DFT results

Crystal; System; Theory; Mean length of the stretching bonds [Å]
α-cristobalite SiO2(101) with 4.9 single silanols per nm²; "band of the symmetric Si-C stretch of CH3 bonded to Si (mixed with the symmetric Si-O stretch of O bonded to two Si; one mode per cell) at the reacting site before the step O-SiMe3* + ZnEt2 → O-ZnEt* + SiMe3Et (earlier: SiMe3(NMe2) binds at O-H and loses NMe2 as HNMe2), 1.6 nm² cell"; rev-vdW-DF2; 1.871